When O vacancy close to the Ge(111)/GeO2 interface (d = 0.6 Å from interface 1 into a-GeO2, local coordination 2 × Ge) is calculated with HSE06 (remark: one site in one model; one charge is only metastable; this method missed its lab check), the 0/-1 trap level above the valence band edge of amorphous GeO2 is 4.36 eV, the (0/-1) charge transition level below the CBM of amorphous GeO2 is 0.82 eV, the Fermi energy relative to the Ge VBM at which charge states -1 and -2 are equally stable is 1.09 eV, the (-1/-2) charge transition level below the CBM of Ge is -0.43 eV, the -1/-2 trap level above the valence band edge of amorphous GeO2 is 4.41 eV and the (-1/-2) charge transition level below the CBM of amorphous GeO2 is 0.78 eV.